First-principles data

Formula & Theory & Remark & Decadic logarithm of k∞ in s⁻¹ at a temperature of 200 °C & Decadic logarithm of k∞ in s⁻¹ at a temperature of 300 °C & Decadic logarithm of k∞ in s⁻¹ at a temperature of 400 °C \\
\hline
gas-phase reaction SbH2(OtBu) → SbH2(OH) + Me2C=CH2 & transition-state theory on CCSD(T)//PBE0-D3(BJ) & not checked against measurements & -12.8 & -8.2 & -4.9 \\